With r²SCAN, we obtain for diffusion of the Y_Hf-V_Hf complex in monoclinic hafnium dioxide (q=-5) (remark: The guest and the vacancy have formal charges of one sign, so they may repel, and be kept together only by the definition; this method missed its lab check) a diffusion barrier along [0 0 1] of 2.60 eV.

With r²SCAN, we obtain for interstitial Ar (Ar_i) diffusion in germanium (q=0) a migration energy E_m for 3D transport of 1.26 eV.

With r²SCAN, we obtain for interstitial N (N_i) diffusion in α-quartz germanium oxide (q=+3) (remark: this method missed its lab check) a diffusion barrier along [0 0 1] of 1.14 eV.

With r2SCAN on a learned potential's paths, we obtain for La migration by the vacancy mechanism in La2Te4O11 (C2/c) (charge: 3, path: the easiest) a diffusion energy barrier of 1.87 eV.

With HSE06, we obtain for K migration by the interstitial mechanism in Si (diamond-cubic, charge +1) a migration energy E_m for 3D transport of 1.51 eV.

Calculations on diffusion of the Y_Al-V_Al complex in corundum aluminium oxide (q=-3) with r²SCAN yield a migration barrier for 3D percolation of 2.45 eV and a highest solute-jump saddle-point energy E_sp of 2.45 eV.

Calculations on interstitial vanadium diffusion in zinc-blende boron monoarsenide (q=0, unpaired electrons: 1) with RPA+ on HSE06's orbitals (remark: If the spin changes on the way, to 3 unpaired electrons, the barrier in r2SCAN could be as low as 2.75 eV; If the spin changes on the way, to 3 unpaired electrons, the barrier in HSE06 could be as low as 2.60 eV; this method missed its lab check) yield a migration energy E_m for 3D transport of 3.29 eV.

With HSE06, we obtain for diffusion of the F_O-V_O complex in tetragonal zirconium oxide (q=+1) (remark: At the highest saddle the closed shell isn't the lowest electronic state) a migration barrier in the (0 0 1) plane of 1.90 eV and a highest solute-jump saddle-point energy E_sp of 1.97 eV.

Calculations on interstitial Li (Li_i) diffusion in zircon-type ZrSiO4 (q=+1) with HSE06 yield a migration energy barrier along the [0 0 1] direction of 0.08 eV.

With RPA+ on HSE06's orbitals, we obtain for O migration by the vacancy mechanism in ZnO (wurtzite, charge +2) (remark: not checked against measurements) a migration energy for a single jump over the shortest distance (3.21 Å) of 1.64 eV.

With HSE06, we obtain for Zn migration by the interstitial mechanism in GaP (zinc-blende, charge +2) a migration energy E_m for 3D transport of 0.66 eV.

Calculations on interstitial Mn (Mn_i) diffusion in zinc-blende boron nitride (q=+2, unpaired electrons: 1) with RPA+ on HSE06's orbitals (remark: If the spin changes on the way, to 3 unpaired electrons, the barrier in r2SCAN could be as low as 2.72 eV; If the spin changes on the way, to 3 unpaired electrons, the barrier in HSE06 could be as low as 2.59 eV; In earlier runs, with structures that HSE06 relaxed itself, its barrier was 2.96 eV, so r2SCAN's may not suit this or the later methods; this method missed its lab check) yield a migration energy E_m for 3D transport of 2.82 eV.